## β-MoSi2 in P6222, F_{Si} center
r²SCAN with HSE06 band edges results
remark: an unsure finite-size correction; a charge may not be stable; a less sure level; this method missed its lab check
charge-state transition level (3-/5-) referenced to the VBM: 0.47 eV
charge-state transition level (3-/5-) under the CBM: 0.07 eV

## (0001) face of beta-Si3N4 carrying 6.0 NH2 sites and 6.0 NH sites per nm², band of the twist of NH2 bonded to two Si (mixed with the Mo-N stretch of N bonded to Mo and Si; one mode per cell) at the reacting site before the step N-MoCl4* + NH3 → N-MoCl3(NH2)* + HCl (earlier: MoCl5 binds at N-H and loses Cl as HCl; one surface proton had also moved), 1.5 nm² per periodic cell
rev-vdW-DF2 results
remark: such values missed their lab check in r2SCAN+rVV10
harmonic vibrational frequency: 1107 1/cm